Formula & System & Method & Shortest Mg–Mg interatomic distance [Å] & Minimum Mg-Mo internuclear distance [Å] & Bader charge of the Mg solute [e] & Additional expansion perpendicular to the boundary plane vs. the clean boundary [Å] \\
\hline
Mg at the Σ13 (431) symmetric tilt boundary with a [-111] tilt axis in bcc molybdenum & substitutional at Mo site, 3.95 solute atoms/nm² & DFT (r2SCAN) & 2.73 & 2.81 & 1.53 & 0.07 \\